r²SCAN ΔSCF predicts that N on O's site next to a vacancy of O in HfSiO4 in I41/amd (charge +1, atom: O with 2 Si at 1.65 to 1.83 Å and 1 Hf at 2.25 Å, 3.0 Å from the defect) (remark: such values missed their lab check) has a core-level O 1s binding-energy shift (relative to the perfect crystal) of 1.14 eV, an initial-state part of the O 1s shift (relative to the perfect crystal) of 1.05 eV and a final-state (screening) part of the O 1s shift (relative to the perfect crystal) of 0.09 eV.
HSE06 ΔSCF on r²SCAN geometries gives a vacancy of Ge in alpha-quartz GeO2 in P3121 (charge -2, atom: O with 2 Ge at 1.75 to 1.91 Å, part of the defect) (remark: such values missed their lab check) a core-level O 1s binding-energy shift (relative to the perfect crystal) of -2.60 eV.
LAK ΔSCF on r²SCAN geometries gives an O atom (neighbours Zn at 1.95 Å (which has 4 O), Zn at 2.04 Å (4 O), In at 2.05 Å (5 O), In at 2.14 Å (6 O)) in a-InGaZnO (In:Ga:Zn = 1:1:2) (melt-quench model no. 1, without defects) (remark: not checked against measurements; a learned potential made the glass) a core-level O 1s binding-energy shift (relative to its element's mean in the defect-free film) of -0.36 eV.
r²SCAN ΔSCF predicts that N on As's site next to O on As's site in zinc-blende GaAs in F-43m (charge +1, atom: O with 3 Ga at 2.01 to 2.02 Å, part of the defect) (remark: such values missed their lab check; one k-point can split like atoms by about 0.3 eV) has a core-level O 1s binding-energy shift (relative to O on As's site at charge +1) of -0.03 eV, an initial-state part of the O 1s shift (relative to O on As's site at charge +1) of -0.09 eV and a final-state (screening) part of the O 1s shift (relative to O on As's site at charge +1) of 0.06 eV.
LAK ΔSCF on r²SCAN geometries predicts that an O atom (neighbours In at 2.12 Å (which has 5 O), In at 2.15 Å (5 O), In at 2.20 Å (5 O), In at 2.27 Å (6 O)) in a-InGaO (In:Ga = 3:1) (melt-quench model no. 4, without defects) (remark: not checked against measurements; a learned potential made the glass) has a core-level O 1s binding-energy shift (relative to its element's mean in the defect-free film) of 0.28 eV.
HSE06 ΔSCF on r²SCAN geometries predicts that an O atom (of a hydroxyl; neighbours In at 2.13 Å (which has 5 O), In at 2.37 Å (5 O), In at 2.45 Å (6 O); H at 0.980 Å; 0.98 Å from the defect) at interstitial H (charge -1; as a hydroxyl; nearest metals In at 2.4 Å, Zn at 2.5 Å, In at 2.5 Å, In at 2.8 Å and In at 2.9 Å) in a-InGaZnO (In:Ga:Zn = 4:1:1) (remark: a learned potential made the glass; metals trap two of the electrons, and in HSE06 such forms are almost never as stable as charge +1; includes a lasting rearrangement of the glass; without the cell's charged background, about 0.2 eV higher per unit of positive charge) has a core-level O 1s binding-energy shift (relative to its element's mean in the defect-free film) of 1.28 eV.
r²SCAN ΔSCF predicts that an O atom (neighbours Ga at 1.83 Å (which has 4 O), Zn at 2.03 Å (4 O), Zn at 2.03 Å (4 O), Zn at 2.22 Å (3 O); 2.85 Å from the defect) at interstitial H (charge -1; as H on metal; nearest metals Zn at 1.6 Å, Zn at 2.6 Å, Ga at 2.7 Å, Zn at 3.1 Å and In at 3.1 Å) in a-InGaZnO4 at a low density of 5.24 g/cm³ (remark: not checked against measurements; a learned potential made the glass; usually not the lowest form at this charge; without the cell's charged background, about 0.2 eV higher per unit of positive charge) has a core-level O 1s binding-energy shift (relative to its element's mean in the defect-free film) of 0.21 eV.
r²SCAN ΔSCF predicts that an O atom (neighbours Zn at 1.91 Å (which has 3 O), Ga at 2.00 Å (5 O), In at 2.20 Å (7 O), In at 2.55 Å (5 O); 2.71 Å from the defect) at an O vacancy holding one H (charge -1; as H on metal; the missing O was bonded to 3 In; nearest metals In at 1.9 Å, In at 2.2 Å, In at 2.4 Å, In at 2.5 Å and Ga at 3.6 Å) in a-InGaZnO (In:Ga:Zn = 5:1:6) (remark: not checked against measurements; a learned potential made the glass; it may ionize in a larger cell; metals trap two of the electrons, and in HSE06 such forms are almost never as stable as charge +1; includes a lasting rearrangement of the glass; without the cell's charged background, about 0.2 eV higher per unit of positive charge) has a core-level O 1s binding-energy shift (relative to its element's mean in the defect-free film) of 0.07 eV.
r²SCAN ΔSCF on r²SCAN+rVV10 geometries gives an O atom (bonded to C, and to Si of the surface) of intact adsorbed acetic acid on clean Si0.5Ge0.5(100)-p(2×2) with buckled dimers (at a coverage of 0.82/nm²) (remark: not checked against measurements; one random arrangement of the alloy; less sure, as electrons probably drifted into a level that the hole pulls down) a core-level O 1s binding-energy shift (relative to O bonded to C in gaseous AcOH) of 0.53 eV and a final-state (screening) part of the O 1s shift (relative to O bonded to C in gaseous AcOH) of -2.64 eV.
PBEsol ΔSCF on HSE06 geometries predicts that an O atom (bonded to 2 Hf at 1.97 to 2.64 Å and 1 Zr at 2.03 Å; 2.7 Å from the defect's centre; 3.1 Å into the orthorhombic Hf0.5Zr0.5O2 from the interface) at an O vacancy (charge 0; 5.7 Å into the orthorhombic Hf0.5Zr0.5O2 from the interface) in a stack of orthorhombic Hf0.5Zr0.5O2(100) on amorphous SiO2 (remark: atoms' shifts narrowly missed their lab check; one small model of the interface; the alloy is an ordered stand-in) has a core-level O 1s binding-energy shift (relative to the mean line inside the orthorhombic Hf0.5Zr0.5O2 without the defect) of -0.63 eV, an initial-state part of the O 1s shift (relative to the mean line inside the orthorhombic Hf0.5Zr0.5O2 without the defect) of -0.45 eV and a final-state (screening) part of the O 1s shift (relative to the mean line inside the orthorhombic Hf0.5Zr0.5O2 without the defect) of -0.18 eV.
PBEsol ΔSCF on r²SCAN+rVV10 geometries gives an O atom (in C2H7HfO2S; bonded to C and Hf; one of 2 alike) of the adsorbed product of the step O-Hf(OMe)3* + H2S → O-Hf(OMe)2(SH)* + MeOH (earlier: Hf(OMe)4 monomer binds at O-H and loses OMe as MeOH) on α-cristobalite SiO2(101) with 4.9 single silanols per nm² (coverage 0.61 per nm²) (remark: not checked against measurements; the product may have lower forms) a core-level O 1s binding-energy shift (relative to O bonded to C and Hf in gaseous Hf(OMe)4) of 0.33 eV.
r²SCAN ΔSCF predicts that a hydroxyl's O at an O vacancy holding two H (charge +2) in a-InGaZnO (In:Ga:Zn = 2:1:1) (remark: a learned potential made the glass; without the cell's charged background, about 0.2 eV higher per unit of positive charge; some sites include a lasting rearrangement of the glass) has a core-level O 1s binding-energy shift (relative to its element's mean in the defect-free film, mean over 7 sites) of 1.69 eV, a core-level O 1s binding-energy shift (relative to its element's mean in the defect-free film, lowest of 7 sites) of 1.20 eV and a core-level O 1s binding-energy shift (relative to its element's mean in the defect-free film, highest of 7 sites) of 2.13 eV.